We ran GGA-PBEsol on Ag2BaPb in No. 166 (fixed BaAg2Ga cell) and found that its density of states within about 0.2 eV of the Fermi level is 0.405 states/eV per atom and its mean Fermi velocity is 6.990 10⁵ m/s.
When CsCl-type AgLa in No. 221 is calculated with GGA-PBEsol, the density of states within about 0.2 eV of the Fermi level is 1.072 states/eV per atom, the mean Fermi velocity is 4.670 10⁵ m/s, the shear modulus (Hill average) is 17.62 GPa, the Young's modulus (Hill average) is 48.55 GPa, the transverse speed of sound in a polycrystal is 1.501 km/s and the elastic Debye temperature is 169.8 K. In the lab, it shows a Debye temperature of 125 K (cubic, calorimetric).
We ran GFN1-xTB (tight binding) on ordered Ge0.2Si0.8C in No. 160 (pressurized to 2.5 GPa) and found that its density of states within about 0.2 eV of the Fermi level is 0.151 states/eV per atom.
We ran GGA-PBE on CuMnTe2 in No. 164 (under +3% shear between [11-20] and [0001]) and found that its density of states within about 0.2 eV of the Fermi level is 0.461 states/eV per atom, its mean Fermi velocity is 4.906 10⁵ m/s, its spin polarisation near the Fermi level is 28.90 %, its largest spin moment on one atom is 3.843 μB, its energy relative to the unstrained cell is 0.955 meV/atom and its shear stress is 0.454 GPa.
When Co2IrPtSi4 in No. 6 is calculated with LDA, the density of states within about 0.2 eV of the Fermi level is 0.282 states/eV per atom.
When CGe3 in No. 187 is calculated with r²SCAN, the density of states within about 0.2 eV of the Fermi level is 0.177 states/eV per atom.
When Al2Ni in No. 164 is calculated with GGA-PBEsol, the density of states within about 0.2 eV of the Fermi level is 0.405 states/eV per atom.
When ISbW in No. 187 is calculated with GGA-PBE, the density of states within about 0.2 eV of the Fermi level is 0.924 states/eV per atom.
When Ga4InN4Sb in No. 160 is calculated with GGA-PBEsol, the density of states within about 0.2 eV of the Fermi level is 0.109 states/eV per atom.
When ordered Mo0.5W0.5Co2 in No. 216 is calculated with GGA-PBEsol, the density of states within about 0.2 eV of the Fermi level is 1.684 states/eV per atom, the spin polarisation near the Fermi level is -12.13 % and the largest spin moment on one atom is 0.358 μB.
We ran GGA-PBE on Ge2Ta in No. 139 and found that its density of states within about 0.2 eV of the Fermi level is 0.285 states/eV per atom and its mean Fermi velocity is 7.742 10⁵ m/s.
When C4MoTaV2 in No. 12 is calculated with GGA-PBEsol, the density of states within about 0.2 eV of the Fermi level is 0.456 states/eV per atom.
We ran LDA on MnP-type PW and found that its density of states within about 0.2 eV of the Fermi level is 0.391 states/eV per atom.
When GdGeTi in No. 139 (-3% (001) biaxial strain, out-of-plane dimension fixed) is calculated with r²SCAN, the density of states within about 0.2 eV of the Fermi level is 0.354 states/eV per atom, the spin polarisation near the Fermi level is 23.46 % and the largest spin moment on one atom is 7.049 μB.
When Co6Pd in C2/m (+1.2% biaxial strain in the (001) plane) is calculated with GGA-PBEsol, the density of states within about 0.2 eV of the Fermi level is 1.063 states/eV per atom, the spin polarisation near the Fermi level is -73.74 %, the largest spin moment on one atom is 1.712 μB, the energy relative to the unstrained cell is 3.152 meV/atom and the mean in-plane stress, positive in tension is 3.787 GPa.
When AgLi in No. 156 (uniaxial strain ∥ [11-20]: +2%) is calculated with GGA-PBE, the density of states within about 0.2 eV of the Fermi level is 0.341 states/eV per atom and the mean Fermi velocity is 9.509 10⁵ m/s.
We ran GGA-PBE on NbWO5 in Pm (at 12 GPa) and found that its density of states within about 0.2 eV of the Fermi level is 0.300 states/eV per atom.
We ran GGA-PBEsol on CNNb2 in No. 44 ((010) biaxial strain, ε = +3%) and found that its density of states within about 0.2 eV of the Fermi level is 0.553 states/eV per atom and its mean Fermi velocity is 3.255 10⁵ m/s.
When BiSb in Fm-3m is calculated with GGA-PBEsol (remark: doubtful), the density of states within about 0.2 eV of the Fermi level is 0.180 states/eV per atom and the mean Fermi velocity is 6.903 10⁵ m/s.
We ran r²SCAN on CoPt in Pm-3m and found that its density of states within about 0.2 eV of the Fermi level is 0.790 states/eV per atom, its spin polarisation near the Fermi level is -79.98 % and its largest spin moment on one atom is 2.171 μB. Measurements on CoPt (CuAuI type, P4/mmm) find an ordered moment of 1.6 μB (for Co, atomically ordered).
We ran r²SCAN on BaGa2H2 in No. 164 (uniaxial strain ∥ [0001]: -3%) and found that its density of states within about 0.2 eV of the Fermi level is 0.032 states/eV per atom, its energy relative to the unstrained cell is 3.026 meV/atom and its uniaxial stress, positive in tension is -1.786 GPa.
We ran optB88-vdW on Bi2Sn3 in No. 224 (remark: doubtful) and found that its density of states within about 0.2 eV of the Fermi level is 0.356 states/eV per atom.
When N3NbTaV in No. 156 (uniaxial strain ∥ [0001]: -1.5%) is calculated with r²SCAN, the density of states within about 0.2 eV of the Fermi level is 0.101 states/eV per atom.
When NiSi in Pmmn is calculated with r²SCAN, the density of states within about 0.2 eV of the Fermi level is 0.256 states/eV per atom and the mean Fermi velocity is 6.163 10⁵ m/s.